Calculations on perovskite CaZrO3 ((001) film at +3% biaxial strain, space group Cc, pseudocubic axes a ≤ b) with GGA-PBEsol (remark: not checked against measurements) yield a mean polar displacement of Zr along a of 0.142 Å, a mean polar displacement of Zr along b of 0.142 Å, a mean polar displacement of Zr along c of 0.094 Å and an ionic polarization from formal charges of 48.7 μC/cm².
With GGA-PBEsol, we obtain for the perovskite compound BaZrO<sub>3</sub> ((001) film at +3% biaxial strain, space group Ima2, pseudocubic axes a ≤ b) (remark: not checked against measurements; functionals disagree on how polar it is) a mean polar displacement of Zr along a of 0.056 Å, a mean polar displacement of Zr along b of 0.056 Å and a mean polar displacement of Zr along c of 0.000 Å.
Calculations on Ruddlesden-Popper Ca3Zr2O7 ((001) film at 0% biaxial strain, space group Cmc21, the ideal Ruddlesden-Popper cell's axes a ≤ b) with r2SCAN+rVV10 (remark: not checked against measurements) yield a mean polar displacement of Zr along a of 0.040 Å, a mean polar displacement of Zr along b of 0.040 Å, a mean polar displacement of Zr along c of 0.000 Å and an ionic polarization from formal charges of 13.9 μC/cm².
With DFT-LDA, we obtain for a perovskite cell of 8 BaZrO<sub>3</sub> units with 2 of its barium atoms replaced by calcium (single SQS, fully relaxed, space group Pmm2, pseudocubic a ≤ b ≤ c) (remark: not checked against measurements; the perovskite cell's tilts and polarity may come from its cation order; includes local shifts around the defects) a mean polar displacement of Zr along a of 0.000 Å, a mean polar displacement of Zr along b of 0.000 Å and a mean polar displacement of Zr along c of 0.040 Å.
Calculations on Ruddlesden-Popper Sr3Zr2O7 (stress-free, space group Cmc21, the ideal Ruddlesden-Popper cell's axes a ≤ b) with GGA-PBEsol (remark: not checked against measurements) yield a mean polar displacement of Zr along a of 0.020 Å, a mean polar displacement of Zr along b of 0.020 Å, a mean polar displacement of Zr along c of 0.000 Å and an ionic polarization from formal charges of 6.7 μC/cm².